DFT results

Calculations on F replacing O complexed with Al replacing Ge (F_O–Al_Ge) in alpha-quartz GeO2 (P3_121, no. 152) (charge +1, spin 1/2, about C1 symmetry, nucleus: O with 1 Al at 1.69 Å and 1 Ge at 1.73 Å, 2.76 Å from the atom with the most spin) with hybrid DFT (HSE06) (remark: HSE06, which gave the structure, may spread the hole too far) yield an isotropic ¹⁷O hyperfine coupling a of -10.3 MHz, an axial ¹⁷O hyperfine coupling b (A∥ = a + 2b) of -14.9 MHz, a quadrupole coupling eQVzz/h of ¹⁷O of -5.37 MHz, a field-gradient asymmetry η of 0.12, a net spin on the atom (in its Voronoi cell) of 0.087 electrons and a net s spin on the atom (in its PAW sphere) of 0.002 electrons.
With r2SCAN on HSE06 geometries, we obtain for Al on Hf's site next to Sc on Hf's site in HfZrO4 (Pc) (polar orthorhombic phase, Hf and Zr in alternate (001) planes, charge -1, spin 1/2, about C1 symmetry, nucleus: O with 1 Sc at 2.04 Å, 1 Zr at 2.11 Å and 1 Hf at 2.16 Å, 2.81 Å from the atom with the most spin) (remark: this charge is never the stable one; in a test radical the isotropic part was over 25% off the all-electron value) an isotropic ¹⁷O hyperfine coupling a of -10.3 MHz and an axial ¹⁷O hyperfine coupling b (A∥ = a + 2b) of -7.61 MHz.
Calculations on Rh on Hf's site in monoclinic HfO2 (P21/c) (charge 0, spin 1/2, about C1 symmetry, nucleus: O with 1 Rh at 1.96 Å and 2 Hf at 2.07 to 2.09 Å, 1.96 Å from the atom with the most spin) with r2SCAN on HSE06 geometries (remark: in a test radical the isotropic part was over 25% off the all-electron value) yield an isotropic ¹⁷O hyperfine coupling a of -1.15 MHz and an axial ¹⁷O hyperfine coupling b (A∥ = a + 2b) of -3.92 MHz.
With PBEsol on HSE06 geometries, we obtain for a Li interstitial defect complexed with Zr replacing Si (Li_i–Zr_Si) in α-quartz SiO2 (charge 0, spin 1/2, about C2 symmetry, nucleus: O with 1 Si at 1.58 Å, 1 Li at 1.82 Å and 1 Zr at 2.08 Å, 2.08 Å from the atom with the most spin, mean of 2 alike) an isotropic ¹⁷O hyperfine coupling a of -12.1 MHz, an axial ¹⁷O hyperfine coupling b (A∥ = a + 2b) of -4.09 MHz, a quadrupole coupling eQVzz/h of ¹⁷O of -2.71 MHz and a net spin on the atom (in its Voronoi cell) of 0.060 electrons.
With PBEsol on HSE06 geometries, we obtain for a Si-site vacancy complexed with an O-site vacancy (V_Si–V_O) in ZrSiO4 (I4_1/amd, no. 141) (charge -3, spin 1/2, about Cs symmetry, nucleus: O with 1 Si at 1.62 Å and 2 Zr at 2.15 to 2.25 Å, 2.15 Å from the atom with the most spin) an isotropic ¹⁷O hyperfine coupling a of -33.4 MHz, an axial ¹⁷O hyperfine coupling b (A∥ = a + 2b) of -1.58 MHz, a quadrupole coupling eQVzz/h of ¹⁷O of -2.51 MHz and a net spin on the atom (in its Voronoi cell) of 0.019 electrons.
Calculations on N on O's site next to Si on Zr's site in monoclinic ZrO2 (P21/c) (charge 0, spin 1/2, on the O site with 4 Zr at a mean 2.21 Å, about C1 symmetry, nucleus: O with 3 Zr at 2.05 to 2.15 Å, 3.24 Å from the atom with the most spin) with DD-PBE0 on HSE06 geometries (remark: this charge is never the stable one) yield an isotropic ¹⁷O hyperfine coupling a of -1.98 MHz, an axial ¹⁷O hyperfine coupling b (A∥ = a + 2b) of -1.83 MHz, a quadrupole coupling eQVzz/h of ¹⁷O of -0.66 MHz and a net spin on the atom (in its Voronoi cell) of 0.012 electrons.
Calculations on the O self-interstitial complexed with Ge replacing Al (O_i–Ge_Al) in α-Al2O3 (charge 0, spin 1/2, about C1 symmetry, nucleus: O with 3 Al at 1.83 to 2.03 Å and 1 Ge at 1.88 Å, 3.89 Å from the atom with the most spin) with hybrid DFT (HSE06) (remark: this charge is never the stable one) yield an isotropic ¹⁷O hyperfine coupling a of -22.6 MHz, an axial ¹⁷O hyperfine coupling b (A∥ = a + 2b) of -5.98 MHz, a net spin on the atom (in its Voronoi cell) of 0.031 electrons, a net s spin on the atom (in its PAW sphere) of 0.003 electrons and a net p spin on the atom (in its PAW sphere) of 0.026 electrons.
With hybrid DFT (HSE06), we obtain for Co replacing La (Co_La) in A-type La2O3 (charge +3, spin 5/2, about Cs symmetry, nucleus: O with 1 Co at 1.79 Å and 3 La at 2.65 to 3.21 Å, 1.79 Å from the atom with the most spin) (remark: a lower, rearranged state exists) an isotropic ¹⁷O hyperfine coupling a of -14.0 MHz, an axial ¹⁷O hyperfine coupling b (A∥ = a + 2b) of 2.30 MHz, a quadrupole coupling eQVzz/h of ¹⁷O of 1.89 MHz, a field-gradient asymmetry η of 0.26, a net spin on the atom (in its Voronoi cell) of 0.464 electrons and a net s spin on the atom (in its PAW sphere) of 0.011 electrons.
Calculations on Tc on Zn's site in wurtzite ZnO (P63mc) (charge +3, spin 1, about C3v symmetry, nucleus: O with 4 Zn at 1.90 to 2.00 Å, 4.36 Å from the atom with the most spin, mean of 6 alike) with r2SCAN on HSE06 geometries (remark: in a test radical the isotropic part was over 25% off the all-electron value) yield an isotropic ¹⁷O hyperfine coupling a of -1.10 MHz and an axial ¹⁷O hyperfine coupling b (A∥ = a + 2b) of -0.40 MHz.
Calculations on an O interstitial defect complexed with P replacing C (O_i–P_C) in 4H-SiC (4H polytype, charge 0, spin 1/2, on the quasi-cubic site of C, about C1 symmetry, nucleus: O with 1 P at 1.56 Å and 1 Si at 1.62 Å, part of the defect, 1.62 Å from the atom with the most spin) with DD-PBE0 on HSE06 geometries (remark: this charge is never the stable one; probably depends on the cell's size; sensitive to the k-mesh) yield an isotropic ¹⁷O hyperfine coupling a of -47.3 MHz, an axial ¹⁷O hyperfine coupling b (A∥ = a + 2b) of -1.03 MHz, a quadrupole coupling eQVzz/h of ¹⁷O of -5.30 MHz and a net spin on the atom (in its Voronoi cell) of 0.017 electrons.
Calculations on an O-site vacancy complexed with F replacing O (V_O–F_O) in HfSiO4 (I4_1/amd, no. 141) (charge 0, spin 1/2, about Cs symmetry, nucleus: O with 1 Si at 1.69 Å and 2 Hf at 2.11 to 2.25 Å, 1.69 Å from the atom with the most spin, mean of 2 alike) with PBEsol on HSE06 geometries (remark: this charge is never the stable one) yield an isotropic ¹⁷O hyperfine coupling a of -1.44 MHz, an axial ¹⁷O hyperfine coupling b (A∥ = a + 2b) of -3.24 MHz, a quadrupole coupling eQVzz/h of ¹⁷O of -3.02 MHz and a net spin on the atom (in its Voronoi cell) of 0.024 electrons.
With hybrid DFT (HSE06), we obtain for Fe on Ga's site next to Mg on Ga's site in beta-Ga2O3 (C2/m) (charge -1, spin 5/2, on the Ga site with 6 O at a mean 2.00 Å and the Ga site with 6 O at a mean 2.00 Å, about C1 symmetry, nucleus: O with 2 Ga at 1.84 to 1.97 Å, 1 Fe at 2.07 Å and 1 Mg at 2.14 Å, 2.07 Å from the atom with the most spin) an isotropic ¹⁷O hyperfine coupling a of -11.0 MHz, an axial ¹⁷O hyperfine coupling b (A∥ = a + 2b) of -2.59 MHz, a net spin on the atom (in its Voronoi cell) of 0.085 electrons, a net s spin on the atom (in its PAW sphere) of 0.007 electrons and a net p spin on the atom (in its PAW sphere) of 0.067 electrons.